DFT results

USiSe [I4/mmm], neutral B interstitial, 30-atom cell; GAM; near-Fermi-level density of states (DOS, window half-width ≈ 0.4 eV) 1.489 states/eV per atom; spin polarization near EF 80.09 %; cell spin magnetic moment 22.47 Bohr magnetons; maximum atom-resolved spin moment 2.210 Bohr magnetons
WHg2TlF6 (tungsten mercury thallium fluoride) [Immm], S at the F position (site 1 of 2), 1 in every 18 substituted; TM; near-Fermi-level density of states (DOS, window half-width ≈ 0.4 eV) 0.750 states/eV per atom
Nb3Rh [Pm-3n], Au substituting for Rh, 6.25% Au; optB88-vdW; near-Fermi-level density of states (DOS, window half-width ≈ 0.4 eV) 0.951 states/eV per atom
Y3NiGa3Si2 (yttrium nickel gallium silicide) [P31m], neutral Y-site vacancy, supercell of 27 atoms; r2SCAN; near-Fermi-level density of states (DOS, window half-width ≈ 0.4 eV) 0.380 states/eV per atom
ZrTi4NbN6 (zirconium titanium niobium nitride) [P2/m], neutral Ti-site vacancy (site 1 of 2), supercell of 24 atoms; LAK; near-Fermi-level density of states (DOS, window half-width ≈ 0.4 eV) 0.351 states/eV per atom
BaSi2 (barium silicide) [P6/mmm]; rVV10; near-Fermi-level density of states (DOS, window half-width ≈ 0.4 eV) 0.567 states/eV per atom
intermetallic ScFe4Ga4Al4 [I4/mmm]; HSE06; near-Fermi-level density of states (DOS, window half-width ≈ 0.4 eV) 0.307 states/eV per atom; spin polarization near EF -28.28 %; maximum atom-resolved spin moment 2.557 Bohr magnetons
LaCuPdSb2 [Cmme], Bi substituting for Sb (4-fold site), 1 in 12; r²SCAN-L; near-Fermi-level density of states (DOS, window half-width ≈ 0.4 eV) 0.411 states/eV per atom